DFT results

EAM (force field) gives the (100) surface of WPt3 [Pmmn] (9.1 Å film) a specific surface energy of 1.99 J/m^2. r²SCAN predicts that a (001) slab of Ti2TaNb8 [C2/m] (12.3 Å thick) has a specific surface energy of 2.35 J/m^2. HSE gives a (110) slab of L21 TaNi2Ga (4.2 Å thick) (remark: doubtful: it includes the strain energy of another functional's geometry) a specific surface energy of 2.07 J/m^2. PBEsol+D3(BJ) predicts that a (100) slab of Hg4ZnSe4Te [Imm2] (8.6 Å thick) (remark: doubtful: it includes the strain energy of another functional's geometry) has a specific surface energy of 0.47 J/m^2. PET-OMat-S (machine-learned potential) gives a (100) slab of ZrMoGe [Pnma] (10.5 Å thick) a specific surface energy of 2.42 J/m^2. HSE gives a (110) slab of CaLa2Zn [P4mm] (10.3 Å thick) (remark: doubtful: it includes the strain energy of another functional's geometry) a specific surface energy of 0.66 J/m^2. GGA-PBEsol gives a (100) slab of Sr4BiTe2Br [I4/mmm] (9.9 Å thick) a specific surface energy of 0.34 J/m^2. MACE-MPA-0 (machine-learned potential) predicts that a (110) slab of Ba5CaMg4 [P4/mmm] (12.2 Å thick) has a specific surface energy of 0.33 J/m^2. HSE predicts that a (10-10) slab of LaZrPd2Sb2 [P-3m1] (7.9 Å thick) (remark: doubtful: it includes the strain energy of another functional's geometry) has a specific surface energy of 1.17 J/m^2. r2SCAN+rVV10+SOC gives a (001) slab of HfCoSi [Pnma] (7.0 Å thick) (remark: doubtful: it includes the strain energy of another functional's geometry) a specific surface energy of 3.12 J/m^2. r²SCAN gives a (110) slab of Ta2WMo [P4/mmm] (9.1 Å thick) a specific surface energy of 2.93 J/m^2. r²SCAN gives a (101) slab of Ga2Sn2Bi [I4/mmm] (7.5 Å thick) a specific surface energy of 0.31 J/m^2.